## SiO2 (amorphous, low density), reaction Si-O + H2 → Si-H + H-O of one molecule with one Si-O bond, single typical site: bond length 1.61 Å, Si under attack with 4 O neighbors, departing O with 2 Si neighbors and a bond angle of 146°
transition-state theory on r2SCAN+rVV10 results
remark: not checked against measurements; the glass is a bond-switching model; may be several orders of magnitude too high; the attacked bond doesn't fully break; no tunnelling or back reaction
log10 of the rate constant in s⁻¹ (once the molecule is beside the bond, 25 °C): -33.4
log10 of the rate per bond in s⁻¹ (in equilibrium with the gas at 1 bar, 25 °C): -37.4

## amorphous GaZnO_x (Ga/Zn = 2/1), Ga atom (bonded to 4 O at 1.82 to 1.90 Å) (the highest in coupling of 4 such), quenched structure 7, no defects
DFT-r2SCAN results
remark: such values missed their lab check; a learned potential made the glass
quadrupole coupling C_Q of ⁷¹Ga: 17.0 MHz
field-gradient asymmetry η: 0.13

## I* on Si-terminated TaSi2(10-12) with CH3* preadsorbed at a coverage of 7.9 nm⁻², in-plane cell area 1.53 nm²
RPBE//rev-vdW-DF2 results
remark: the same calculation in rev-vdW-DF2 missed its lab check on clean surfaces; the surface itself rearranges; an adsorbed state may be short-lived; the layer has a lower arrangement that the search missed
adsorption energy (negative if bound): -1.40 eV
change in adsorption energy from the clean surface (positive if weaker): 0.64 eV

## amorphous GaZnO_x (Ga/Zn = 5/1), metal atom (of those within 4 Å) whose 1s level changes most at interstitial H (charge +1)
LAK ΔSCF on r2SCAN geometries results
remark: not checked against measurements; a learned potential made the glass; some sites include a lasting rearrangement of the glass
scatter (1σ) of the core-level Ga 2p binding-energy shift (over 22 sites where that is Ga): 0.27 eV
scatter (1σ) of the core-level Zn 2p binding-energy shift (over 11 sites where that is Zn): 0.53 eV

## the reaction BHBr2* → BBr2* + H* on Mo(111)
r2SCAN+rVV10//rev-vdW-DF2 results
remark: not checked against measurements
reaction energy (each species adsorbed separately): 0.41 eV

## bare monoclinic HfO2(001), etch step *HfF2 + HF(g) → *HfF2-F + H (on 1 O), where F is shared with Hf (HF splitting its H-F bond; once the site has reacted with 2 HF), 1.06 nm² cell
HSE06-D3(BJ)//r2SCAN+rVV10 results
remark: not checked against measurements; a barrierless path may exist; a higher saddle may lie on the way; a lower path may exist; the product is barely a minimum; the saddle covers only a later part of the step; the saddle covers only part of the step; the saddle may be that of another motion; the surface is metastable, as it has a lower form
reverse barrier: 0.00 eV

## β-silicon nitride (P6_3/m), hafnium-oxygen pair (Hf_Si–O_i), total spin moment of 1 μB in the -1 charge state and 0 μB in the -2 charge state, with a metastable structure in the -1 charge state
DFT-r2SCAN results
remark: one charge is never the lowest (negative U); this method missed its lab check
transition level above valence band (-1/-2): 1.31 eV
transition level below conduction band (-1/-2): 3.68 eV

## single Pt adatom at a triangular-microfacet step edge (B step) on the (0001) face of Ru
r2SCAN+rVV10 results
remark: this method missed its lab check on barriers; the slab's magnetism may be an artefact
hopping barrier along the step's foot: 0.702 eV